DFT results

| Crystal | Space group | Method | Unscreened Drude ħω_p [eV] | Minimum Drude plasma frequency over polarization directions [eV] | Lowest plasmon excitation energy [eV] | Opaque-surface solar absorptance α$_{sol}$ [%] | Fraction of daylight transmitted by a 10-nm-thick film [%] | Width of the hyperbolic region [eV] |
|---|---|---|---|---|---|---|---|---|
| Sc3OsC4 | Immm | DFT-r2SCAN | 3.51 | 1.92 | 14.28 | 54 | 30 | 0.36 |